We ran PBE0-D3(BJ)//ωB97X-D3(BJ) on the gas-phase reaction MoH2Cp2 + Si(OH)2(OSiH3)2 → MoH(OSi(OH)(OSiH3)2)Cp2 + H2 (second reactant: a molecular model of a geminal silanol; surface modeled: silica) (remark: not checked against measurements) and found that its activation enthalpy at 298 K (from separated reactants, singlet path) is 152.3 kJ/mol.
When the gas-phase reaction WOF4 + H2 → W(O)HF3 + HF is calculated with CCSD(T)//PBE0-D3(BJ) (remark: not checked against measurements), the activation enthalpy at 298 K (one step, from separated reactants) is 164.4 kJ/mol.